- alpha-cristobalite SiO$_{2}$ (101) surface carrying 4.9 × 10¹⁴ single silanols/cm², band of the symmetric Hf-C stretch of CH bonded to two C and Hf (mixed with the skeletal bend at N bonded to two C and Hf; skeletal bend at HfH bonded to five C, N and O; 2 modes per cell) at the reacting site after the step O-Hf(C5H5)(NMe2)2* → O-HfH(C5H5)(NMe2)* + MeN=CH2 (earlier: HfCp(NMe2)3 binds at O-H and loses NMe2 as HNMe2), 1.6 nm² cell: PBEsol (remark: the product may have lower forms) mean internuclear distance r of the bonds taking part in the stretch 2.455 Å
- clean, 2×1-reconstructed (001) face of silicon, band of the Si-H stretch of SiH bonded to three Si (one mode per cell) at the reacting site after the step SnH4(g) → SnH3* + H* (at the two atoms of one dimer (bare Si and bare Si)), 2.4 nm² cell: PBEsol (remark: the product may have lower forms) mean internuclear distance r of the bonds taking part in the stretch 1.508 Å